Calculated properties

With LDA, we obtain for Ti$_2$CdC in No. 160 a volume per atom of 14.1 A^3/atom.
With r2SCAN, we obtain for Ir$_3$Pt$_3$GeSi$_2$ in No. 189 a volume per atom of 14.6 A^3/atom.
Calculations on VMo$_2$HfC$_4$ in No. 123 with r2SCAN yield a volume per atom of 10.5 A^3/atom.
Calculations on SnCdPAs in No. 160 with LDA yield a volume per atom of 26.2 A^3/atom.
Calculations on Ca2Pd4SiGeAs2 in Amm2 with PBEsol yield a volume per atom of 18.0 A^3/atom.
With r2SCAN, we obtain for In3GaAs3P in Pmm2 a volume per atom of 26.2 A^3/atom.
Calculations on Zn$_2$RhBa in No. 166 with r2SCAN yield a volume per atom of 23.5 A^3/atom.
Calculations on AlAuS$_2$ in No. 13 ([001] axis strained uniaxially by +1.5%) with r2SCAN yield a volume per atom of 19.0 A^3/atom.
With PET-OMat-S (machine-learned potential), we obtain for B$_6$Ge in No. 166 a volume per atom of 9.5 A^3/atom.
Calculations on AlZn$_3$Ni$_4$ in No. 139 (at 2.5 gigapascals) with HSE03 yield a volume per atom of 11.6 A^3/atom.
Calculations on ordered MgSe$_{0.5}$Te$_{0.5}$ in No. 123 with r2SCAN yield a volume per atom of 23.5 A^3/atom.
Calculations on CoPdGe4 in R-3m (-2% biaxial strain in the (0001) plane) with PET-OMat-S (machine-learned potential) yield a volume per atom of 16.5 A^3/atom.
With HSE06+D3, we obtain for Mo$_2$HfO$_8$ in No. 164 ((0001) plane strained biaxially by -1.2%) a volume per atom of 16.3 A^3/atom.
With r2SCAN, we obtain for V5Mo in P4/mmm a volume per atom of 13.6 A^3/atom.
Calculations on ScBa$_2$AsO$_6$ in No. 225 with vdW-DF2 yield a volume per atom of 14.2 A^3/atom.
Calculations on FeTa$_5$ in No. 65 with r2SCAN yield a volume per atom of 16.6 A^3/atom.
With HSEsol, we obtain for SnTi$_3$ in No. 221 ([111] axis strained uniaxially by -0.5%) a volume per atom of 17.3 A^3/atom.
With rev-vdW-DF2, we obtain for AlPdZrMg in No. 216 a volume per atom of 17.8 A^3/atom.
With r2SCAN, we obtain for PbGe$_4$ in No. 160 a volume per atom of 26.4 A^3/atom.
With r²SCAN+rVV10+SOC, we obtain for LuBa$_2$PO$_6$ in No. 225 a volume per atom of 12.5 A^3/atom.
With HSE06, we obtain for SnGe7C4 in C2 a volume per atom of 15.7 A^3/atom.
Calculations on AlIn3O4 in Amm2 with HISS yield a volume per atom of 16.4 A^3/atom.
With HSE06, we obtain for ZnCuLa$_2$N in No. 123 a volume per atom of 21.0 A^3/atom.
With optB88-vdW, we obtain for Pd2AuInSn in P3m1 a volume per atom of 20.0 A^3/atom.
With SG4, we obtain for Al$_2$InP$_2$As in No. 119 ((110) plane strained biaxially by -1.5%) a volume per atom of 22.3 A^3/atom.
Calculations on Zn$_2$Ru in No. 123 with vdW-DF3-opt1 yield a volume per atom of 16.6 A^3/atom.
With SCAN, we obtain for Al$_2$CuV in No. 123 a volume per atom of 13.4 A^3/atom.
With PBEsol, we obtain for Cd$_2$SnK$_2$Te$_4$ in No. 12 a volume per atom of 33.8 A^3/atom.
Calculations on GaZnPt$_6$ in No. 65 with LDA yield a volume per atom of 14.5 A^3/atom.
Calculations on AlCu$_2$Mg$_2$ in No. 71 with r2SCAN yield a volume per atom of 16.2 A^3/atom.
With r2SCAN, we obtain for In$_3$PAs$_2$ in No. 186 a volume per atom of 27.6 A^3/atom.
With HSE06+D3, we obtain for SnCu$_2$Cl$_6$ in No. 148 a volume per atom of 24.1 A^3/atom.